Q: What does r2SCAN+U give for manganosite (MnO)?
A: The shear modulus of elasticity is 68 GPa and the modulus of elasticity in tension is 179 GPa.
Measurements on it find a shear modulus of 67 GPa (polycrystal, 298 K) and a Young's modulus of 173 GPa (cubic, polycrystal, 293 K).

Task: estimate the r2SCAN+rVV10 result for orthorhombic AgCsHfSe₃ (Cmcm).
Answer: shear modulus of elasticity 24 GPa and modulus of elasticity in tension 58 GPa

Task: estimate the r2SCAN meta-GGA result for monoclinic IrSi₂ (C2/m).
Answer: shear modulus of elasticity 62 GPa and modulus of elasticity in tension 167 GPa

Q: What does r2SCAN meta-GGA give for tetragonal BiNi₂V (P4/nmm)?
A: The shear modulus of elasticity is 30 GPa and the modulus of elasticity in tension is 78 GPa.

Q: What does r2SCAN meta-GGA give for tetragonal Bi₂V₃W₂ (I4/mmm)?
A: The shear modulus of elasticity is 36 GPa and the modulus of elasticity in tension is 92 GPa.

Task: estimate the r2SCAN+rVV10 result for Y3Si4 (Cmcm).
Answer: shear modulus of elasticity 60 GPa and modulus of elasticity in tension 144 GPa

Task: estimate the r2SCAN+rVV10 result for tetragonal C₃Si (I4̄2d).
Answer: shear modulus of elasticity 284 GPa and modulus of elasticity in tension 649 GPa

Q: What does r2SCAN+rVV10 give for monoclinic Be₄Mg₃Te₇ (C2)?
A: The shear modulus of elasticity is 25 GPa and the modulus of elasticity in tension is 63 GPa.

Q: What does r2SCAN meta-GGA give for hexagonal C₁₈InSi₁₇Ta₃₆ (P6̄m2)?
A: The shear modulus of elasticity is 119 GPa and the modulus of elasticity in tension is 306 GPa.

Q: What does r2SCAN+rVV10 give for hexagonal Ac₂S₂Te (P6₃/mmc)?
A: The shear modulus of elasticity is 21 GPa and the modulus of elasticity in tension is 56 GPa.

Task: estimate the r2SCAN meta-GGA result for monoclinic Ag₂CaO₄ (C2/c).
Answer: shear modulus of elasticity 27 GPa and modulus of elasticity in tension 72 GPa

Q: What does r2SCAN meta-GGA give for orthorhombic CeLiO₃Rb (Cmcm)?
A: The shear modulus of elasticity is 33 GPa and the modulus of elasticity in tension is 83 GPa.